{"compound": "cubic RaAgCoF6", "space_group": "F-43m, no. 216", "method": "r2SCAN+U", "electronic permittivity": 2.72, "lowest optical vibration at Γ [cm⁻¹]": -46, "highest vibration at Γ, with the longitudinal shift [cm⁻¹]": 618}
{"compound": "trigonal Li6PdSi2", "space_group": "P3m1, no. 156", "method": "r²SCAN", "magnetic moment [μB per atom]": 0.00}
{"compound": "orthorhombic CuGa3P2S2", "space_group": "Pmn2_1, no. 31", "method": "HSE", "calculated band gap [eV]": 1.55}
{"compound": "tetragonal LuOI", "space_group": "P4/nmm, no. 129", "method": "HSE06 with spin-orbit coupling", "excess of the least direct gap over the band gap by HSE06 with spin-orbit coupling [eV]": 0.17, "narrowing of HSE06's band gap by spin-orbit coupling [eV]": 0.22}
{"compound": "orthorhombic TaWB2", "space_group": "Amm2, no. 38", "method": "LDA", "magnetic moment [μB per atom]": 0.00}
{"compound": "tetragonal BaMgIn3", "space_group": "I-4m2, no. 119", "method": "GGA-PBEsol", "magnetic moment [μB per atom]": 0.00}
{"compound": "trigonal CsTaO2(OH)2", "space_group": "P31m, no. 157", "method": "G0W0 from r2SCAN", "least direct gap by G0W0 from r2SCAN [eV]": 6.15, "excess of the least direct gap over the band gap by G0W0 from r2SCAN [eV]": 0.23}
{"compound": "tetragonal TaO(PO4)", "space_group": "P4_1, no. 76", "method": "r²SCAN", "density [g/cm³]": 5.39, "energy above competing phases [meV/atom]": 45, "cohesive energy [eV/atom]": 6.42}